Calculated properties

r²SCAN predicts that an AlK2F5(100) slab in No. 123 has a surface energy of 0.30 J/m².
Boltzmann equation in r2SCAN gives InSc2O in No. 194 (temperature: 300) (remark: without scattering by electrons; metallic, and in good metals electrons carry most of the heat; the lattice part leaves out scattering by electrons, so may be too high) a mean lattice thermal conductivity at 300 K by the Boltzmann equation in r2SCAN of 9.96 W/(m K), a lattice thermal conductivity in r2SCAN at 300 K in the worst direction of 7.30 W/(m K) and a ratio of the best direction's lattice thermal conductivity to the worst's at 300 K by the Boltzmann equation in r2SCAN of 1.55.